Simulation summary

| Crystal | Symmetry | Case | Functional | Remark | Result |
|---|---|---|---|---|---|
| O vacancy filled by one H in amorphous In-Ga-Zn oxide, In:Ga:Zn atomic ratio 1:1:4 | - | averaged across sites | HSE06 + transition-state theory with r2SCAN prefactors | a learned potential made the glass; not checked against measurements; in r2SCAN it would probably ionise first at some sites | log₁₀ Γ (Γ in s⁻¹), minimum-barrier hop from metal-bonded H to hydroxyl, charge +1, T = 100 °C -3.7; log₁₀ Γ (Γ in s⁻¹), minimum-barrier hop from metal-bonded H to hydroxyl, charge +1, T = 250 °C 1.1; log₁₀ Γ (Γ in s⁻¹), minimum-barrier hop from metal-bonded H to hydroxyl, charge +1, T = 400 °C 3.8 |
| monoclinic (P21/c) ZrO2 with Lu on 6.25% of the cation sites and compensating vacancies on 1.56% of the O sites | - | clamped to the polar phase's (001) plane at 0% biaxial strain, in its own lowest orientation, one quasi-random Zr30Lu2O63 cell | r2SCAN meta-GGA | not checked against measurements | average clamped static dielectric constant 19.8; static ε^S33 in the film frame, long axis along the normal and twofold axis in the plane 16.7; orientationally averaged ε∞ 4.80; smallest eigenvalue of the static εr tensor at zero strain change 16.4; intermediate principal component of the static permittivity tensor (clamped) 21.3; highest principal static relative permittivity at constant strain 21.6 |
| nitrogen incorporated in place of oxygen in an amorphous In-Zn-O network (In-to-Zn ratio of 1 to 2) | - | at an O site with original Zn–O bond lengths of 1.86, 1.90 and 1.90 Å | DD-PBE0 | a learned potential made the glass; not checked against measurements, and a related check on crystals missed; one site in one model | incorporation energy of ½N2 into the O vacancy (initial charge 0, final charge -1, Fermi energy at the CBM, negative if exothermic) 1.06 eV; incorporation energy of ½N2 into the O vacancy (initial charge +2, final charge -1, Fermi energy at the CBM, negative if exothermic) 0.04 eV |
| rhombohedral yttrium oxyfluoride | R-3m | N_F defect | HSE06 hybrid DFT | the carriers may be the host's own; a charge may not be stable; the host's gap may be too narrow | (+4/+3) defect level above the top of the valence band 1.28 eV; (+4/+3) defect level below the bottom of the conduction band 5.35 eV |
| amorphous 1:3:2 indium-gallium-zinc oxide | - | Ga atom (neighbours O at 1.83, 1.93, 1.95 and 2.01 Å; H at 1.81 Å; nearest metal Zn at 2.89 Å; 1.81 Å from the defect) at an O vacancy holding two H (charge +2; as one H on metal and a hydroxyl; the missing O was bonded to 2 In and 1 Ga; nearest metals Ga at 1.9 Å, In at 2.1 Å, In at 2.2 Å, Ga at 3.2 Å and Ga at 3.2 Å) | r2SCAN ΔSCF | not checked against measurements; a learned potential made the glass; without the cell's charged background, about 0.2 eV higher per unit of positive charge | gallium 2p core-level binding energy minus its mean value in the film without defects 0.83 eV |
| polar orthorhombic (Pca21) HfO2 with Gd on 12.5% of the cation sites and Ta on 12.5% of the cation sites | - | fully relaxed, one Hf24Gd4Ta4O64 SQS, lowest unconstrained polarization switching pathway found for 32 f.u. | r2SCAN meta-GGA | not checked against measurements | polarisation switching barrier 27.6 meV per formula unit |
| a Ga dangling bond (backed by two As and one O) near the interface of Al2O3 on Ga-terminated GaAs(001) | - | 0.7 Å into the GaAs from interface 1, the upper cation-terminated (001) face of GaAs against Al2O3 | HSE06 hybrid DFT | one site in one model | net spin magnetic moment in charge state -1 0.00 μ_B; shortest interatomic distance from the Ga atom to a bonded neighbour, O, charge state -1 2.257 Å; intrinsic atomic orbital (IAO) partial charge of Ga in charge state -1 0.14 e |
| the Ir-rich antiphase boundary on (1 1 1) with displacement vector 1/2[1 -1 1] in CsCl-type IrAl | - | - | r2SCAN meta-GGA | - | excess volume per area (against the perfect crystal with as many atoms) 0.24 Å; shortest aluminum-aluminum distance 2.74 Å; shortest Al–Ir interatomic distance 2.46 Å; shortest iridium-iridium distance 2.80 Å |